DFT results

At the N12 level, Zr substituting for Ta in Ta2MoMn in P4/mmm (1 in 16) shows a density of states within about 0.4 eV of the Fermi level of 0.694 states/eV per atom. At the DFT (PBEsol) level, a neutral Ni-on-Fe antisite defect (Ni_Fe) in tetragonal FeRhNi2 in #139 (36-atom simulation cell) shows a density of states within about 0.4 eV of the Fermi level of 1.139 states/eV per atom, a spin polarisation near the Fermi level of -24.76 %, a net spin moment of the cell of 41.75 μB and a largest spin moment on one atom of 2.888 μB. At the DFT (PBEsol) level, Ir substituting for Ga in GaS in R-3m (1 in 14) shows a net spin moment of the cell of 2 μB and a largest spin moment on one atom of 1.149 μB. According to PET-MAD-S 1.6 (machine-learned potential), rhombohedral Mg2Au4AgAl(11-20) surface in #166 (d_slab = 9.1 Å) has a surface energy of 0.94 J/m². At the SCAN+rVV10 level, a Pt dopant on a Cu site (Pt_Cu) in trigonal CsCu3O2 in #164 (dopant: Pt, 5.56%) (remark: doubtful) shows a net spin moment of the cell of 0.999 μB. According to AM05, triclinic K2AsPH2 in #1 (remark: doubtful: it includes the strain energy of another functional's geometry) has an energy of mixing from KPH and KAsH in the P1 structure of 6.021 meV/atom. At the PET-OMat-S (machine-learned potential) level, monoclinic Ag2Au6InSb in #5 shows a transverse speed of sound in a polycrystal of 0.911 km/s and an elastic Debye temperature of 115.5 K. At the DFT-LDA level, trigonal Ta2W2SSe7 in #156 shows a density of states within about 0.4 eV of the Fermi level of 0.369 states/eV per atom. According to MS-PBEl, rhombohedral GeSi6C(11-20) surface in #160 (d_slab = 5.5 Å) (remark: doubtful) has a density of states within about 0.2 eV of the Fermi level of 0.255 states/eV per atom. According to HSE12s, the (100) surface of Mg4PtCu in I422 (9.6 Å film) has a density of states within about 0.2 eV of the Fermi level of 0.369 states/eV per atom. At the DFT (r2SCAN) level, monoclinic Mg2Cd2TeSe3 in #5 shows a volume of 29.1 Å³ per atom. According to DFT (PBEsol), a neutral As vacancy (site 2 of 3) in Ga2Al4As3Sb3 in Pm (24-atom cell, from the pure elements) has a formation energy of 3.23 eV. According to HSE06+D3(BJ), monoclinic VSn3S3Se5 in #6 has a magnetic moment of 0.08 μB per atom. At the DFT (PBEsol) level, tetragonal MgPt8(110) surface in #139 (d_slab = 11.7 Å) shows a density of states within about 0.2 eV of the Fermi level of 1.105 states/eV per atom. At the PET-OMAD-S (machine-learned potential) level, N substituting for C (next to 3 Ta and 3 Ti) in TaTi2C3 in P-3m1 (1 in 12) shows a substitution energy of -1.74 eV. According to hybrid DFT (HSE06), rhombohedral ScPt4Al3(11-20) surface in #166 (d_slab = 4.3 Å) (remark: doubtful: it includes the strain energy of another functional's geometry) has a surface energy of 1.55 J/m². According to DFT (PBEsol), neutral H at an interstitial site (H_i) in tetragonal Sn3Ge5 in #115 (in the tin-rich limit, using a cell of 32 atoms) has a formation energy of 0.94 eV. At the DFT-LDA level, trigonal MgBeSe2(11-20) surface in #156 (d_slab = 11.6 Å) shows an electron affinity of 3.17 eV. At the r2SCAN+rVV10 level, tetragonal MgTi(101) surface in #129 (d_slab = 16.4 Å) shows a theoretical band gap of 0.00 eV. At the DFT (PBEsol) level, cubic CuAlGe(110) surface in #216 (d_slab = 6.1 Å) shows a density of states within about 0.2 eV of the Fermi level of 0.458 states/eV per atom. According to hybrid DFT (HSE06), Ga substituting for Ge in Bi2Ge3O9 in P63/m (1 in 6) (remark: doubtful: it includes the strain energy of another functional's geometry) has a substitution energy of 2.34 eV. At the DFT (PBEsol) level, a neutral Al-on-Zn antisite (site 1 of 3) in Sr2Zn4AlGe3 in P-4m2 (30-atom cell, from the pure elements) shows a formation energy of 0.06 eV. At the DFT-LDA level, tetragonal Ti5CN4(110) surface in #139 (d_slab = 8.4 Å) shows a work function of 3.22 eV. According to DFT (r2SCAN), orthorhombic MoWSi6C8 in #38 (remark: doubtful: the cells may be in different spin or electronic states, so their differences needn't come from the stated change) has a density of states within about 0.4 eV of the Fermi level of 0.501 states/eV per atom and an energy of mixing from MoSi3C4 and WSi3C4 in the Fmm2 structure of 26.66 meV/atom.